Calculated properties

compound & space group & theory & remark & result \\
\hline
In2(TeO3)3 & No. 62 & hybrid DFT (HSE06) & - & electronic permittivity 4.21; refractive index 2.05; birefringence 0.119; reflectance below the gap 0.119; electronic polarisability 25.3 Å³ per formula unit \\
cesium cadmium nitrite (CsCd(NO2)3) & No. 146 & DFT (r2SCAN) & - & electronic permittivity 2.87; ionic permittivity 3.27; refractive index 1.69; birefringence 0.006; reflectance below the gap 0.066; electronic polarisability 14.9 Å³ per formula unit \\
Na2BeSiO4 & P21/c & hybrid DFT (HSE06) & - & electronic permittivity 2.45; refractive index 1.56; birefringence 0.009; reflectance below the gap 0.048; electronic polarisability 6.66 Å³ per formula unit \\
silver dithionate (AgSO3) & No. 14 & DFT (r2SCAN) & - & electronic permittivity 2.92; ionic permittivity 3.55; refractive index 1.71; birefringence 0.036; reflectance below the gap 0.069; electronic polarisability 7.09 Å³ per formula unit \\
Na2NiH6 & No. 225 & DFT (r2SCAN) & - & electronic permittivity 3.16; ionic permittivity 3.59; refractive index 1.78; birefringence 0.000; reflectance below the gap 0.078; electronic polarisability 8.70 Å³ per formula unit \\
Ba7Ca2Mn3V2O20 & No. 166 & r²SCAN+U and HSE06 & has imaginary modes & electronic permittivity 3.94; refractive index 1.98; birefringence 0.093; reflectance below the gap 0.109; electronic polarisability 59.9 Å³ per formula unit; highest polar longitudinal frequency 951 cm-1 \\
zinc metatitanate (ZnTiO3) & No. 167 & DFT (r2SCAN) & has imaginary modes & electronic permittivity 6.24; refractive index 2.50; birefringence 0.010; reflectance below the gap 0.183; electronic polarisability 7.76 Å³ per formula unit; highest polar longitudinal frequency 748 cm-1 \\
CsCrP2S7 & C2 & hybrid DFT (HSE06) & - & electronic permittivity 4.39; refractive index 2.10; birefringence 0.463; reflectance below the gap 0.125; electronic polarisability 36.4 Å³ per formula unit \\